DFT results

Nb2Se(001) (C2/m) on top of W(110) (Im-3m) was studied in r2SCAN+rVV10, where its work of separation per unit area equals 2.66 J m⁻², its minimum distance across the interface d_min equals 2.56 Å and its work function of the film minus that of the substrate equals -1.37 eV.
Within r2SCAN+rVV10, ScAl3(100) (Pm-3m) on top of YSi2(001) (I41/amd) is found to have a work of separation per unit area of 2.81 J m⁻², a minimum distance across the interface d_min of 2.57 Å and a work function of the film minus that of the substrate of -0.888 eV.